Calculated properties

r2SCAN run on Ti2HgC2 in P4mm, constrained to the Ti2HgN2 lattice (remark: doubtful) finished: density of electronic states g(E) within roughly 0.2 eV on either side of the Fermi level = 0.169 states/eV per atom
PBEsol run on ThCr2Si2-type LaCo2P2, (110) biaxial strain, ε∥ = +3%, ε⊥ = 0 finished: density of electronic states g(E) within roughly 0.2 eV on either side of the Fermi level = 0.875 states/eV per atom, average in-plane normal stress (+ tensile, − compressive) = 7.606 GPa
PBE+D3(BJ) run on AlBNSb in Pmm2 finished: E_f = -0.03 eV atom⁻¹
PBEsol run on Ga3NPAs in P3m1 finished: atomic volume = 17.9 Å³ per atom
LDA run on Co4GeSi3 in P2_1, 10 GPa finished: density of electronic states g(E) within roughly 0.4 eV on either side of the Fermi level = 0.361 states/eV per atom
PBE run on TbMn8Ge3 in C2/c finished: E_f = -0.14 eV atom⁻¹
MACE-MPA-0 (machine-learned potential) run on VSnS4 in Cmmm finished: E_f = -0.42 eV atom⁻¹
PBE run on Cd3Hg2ZnTe6 in P3m1 finished: hole effective mass mh* harmonically averaged over directions = 0.092 m₀
PBEsol run on MnWAl2 in P4/mmm, constrained to the MnFeAl2 lattice finished: density of electronic states g(E) within roughly 0.2 eV on either side of the Fermi level = 0.970 states/eV per atom, average Fermi velocity = 3.632 10⁵ m/s, spin polarization near the Fermi level = -30.41 %, maximum local spin moment = 2.093 μ_B
r2SCAN run on VTaNbC3 in P-3m1, P-3m1 configuration, 0% heteroatomic pairs finished: density of electronic states g(E) within roughly 0.4 eV on either side of the Fermi level = 0.421 states/eV per atom, relative energy E_rel (reference: P3m1 ordering) = 9.881 meV/atom
PET-MAD-S 1.6 (machine-learned potential) run on Hf2Si3Ge5 in R3m finished: E_f = 0.19 eV atom⁻¹
PBEsol run on cubic double perovskite ScPb2SbO6, (001) in-plane biaxial strain of +3% finished: elastic strain energy = 21.16 meV/atom, average in-plane normal stress (+ tensile, − compressive) = 8.150 GPa
r2SCAN+rVV10 run on Hf2SSe3 in P3m1 finished: CBM effective mass = 0.48 m₀
EAM (force field) run on MoAl2 in P4/mmm, -0.75% biaxial strain in the (001) plane finished: atomic volume = 21.8 Å³ per atom
optB88-vdW run on NaLaSn2O6 in P4/mmm (remark: doubtful: it includes the strain energy of another functional's geometry) finished: E_f = -2.23 eV atom⁻¹
PBEsol run on Ni4N in Pm-3m finished: lattice constant a = 3.677 angstrom, density = 8.308 g/cm^3, average nearest-neighbor distance = 1.991 angstrom, min. Ni–1NN distance = 1.839 angstrom, longest Ni–X distance (X = first-shell neighbor) = 2.600 angstrom; vs lab value: a = 3.72 Å (cubic, Fe4N type)